[HSE06] monoclinic HfO₂ (P2₁/c, monoclinic), S–S defect pair (SO–SO), charge +1, spin 1/2, on the O site with 3 Hf at a mean 2.08 Å and the O site with 3 Hf at a mean 2.08 Å, about C1 symmetry, nucleus: O with 4 Hf at 2.14 to 2.26 Å, 2.97 Å from the atom with the most spin (remark: this charge is never the stable one): smallest-magnitude principal value of the ¹⁷O hyperfine tensor = -7.14 MHz, oxygen-17 hyperfine interaction tensor eigenvalue with the middle absolute value = -7.17 MHz, largest-magnitude principal value of the ¹⁷O hyperfine tensor = -14.6 MHz, core-polarization contribution to the ¹⁷O isotropic hyperfine coupling constant = 1.84 MHz
[HSE06] alpha-Al₂O₃ (R3̄c, rhombohedral), H–Hf defect pair (Hᵢ–Hf_Al), charge -1, spin 1/2, about C1 symmetry, nucleus: O with 3 Al at 1.83 to 1.88 Å and 1 Hf at 2.07 Å, 2.07 Å from the atom with the most spin: smallest-magnitude principal value of the ¹⁷O hyperfine tensor = 6.15 MHz, oxygen-17 hyperfine interaction tensor eigenvalue with the middle absolute value = 7.21 MHz, largest-magnitude principal value of the ¹⁷O hyperfine tensor = -11.0 MHz, core-polarization contribution to the ¹⁷O isotropic hyperfine coupling constant = 2.96 MHz
[HSE06] monoclinic ZrO₂ (P2₁/c, monoclinic), N–C defect pair (NO–CO), charge 0, spin 1/2, on the O site with 4 Zr at a mean 2.21 Å and the O site with 3 Zr at a mean 2.09 Å, about C1 symmetry, nucleus: O with 4 Zr at 2.12 to 2.28 Å, 3.4 Å from the atom with the most spin (remark: this charge is never the stable one): smallest-magnitude principal value of the ¹⁷O hyperfine tensor = -5.98 MHz, oxygen-17 hyperfine interaction tensor eigenvalue with the middle absolute value = -6.07 MHz, largest-magnitude principal value of the ¹⁷O hyperfine tensor = -12.7 MHz, core-polarization contribution to the ¹⁷O isotropic hyperfine coupling constant = 1.40 MHz
[HSE06] quartz-type GeO₂, Y–N defect pair (YGe–NO), charge +1, spin 1/2, about C1 symmetry, nucleus: O with 1 N at 1.33 Å and 1 Ge at 1.84 Å, 1.33 Å from the atom with the most spin (remark: a lower, rearranged state exists): smallest-magnitude principal value of the ¹⁷O hyperfine tensor = 16.7 MHz, oxygen-17 hyperfine interaction tensor eigenvalue with the middle absolute value = 20.5 MHz, largest-magnitude principal value of the ¹⁷O hyperfine tensor = -129 MHz, core-polarization contribution to the ¹⁷O isotropic hyperfine coupling constant = 40.3 MHz